Simulation summary

CCHCC adsorbed on Ru(10-15) was studied in optB88-vdW//rev-vdW-DF2 (remark: the same calculation in rev-vdW-DF2 missed its lab check), where its formation energy referenced to gas-phase CH4 and H2 equals 4.40 eV.
SiHF2 on Mo(111) was studied in r2SCAN+rVV10//rev-vdW-DF2 (remark: the same calculation in rev-vdW-DF2 missed its lab check), where its ΔEf (vs. HF(g), SiH4(g), H2(g)) equals -5.07 eV.
a molecule of N2 occupying an interstice of an amorphous InGaZnO4 network quenched at 3 kelvin per picosecond (site: beside a void, form at q = 0: N2 molecule, metal bonds: none on either N, EC − EF = 0 eV, reference: N2(g)) was studied in HISS (remark: a learned potential made the glass; not checked against measurements; without dispersion; one site in one model), where its formation energy at charge 0 equals 1.32 eV.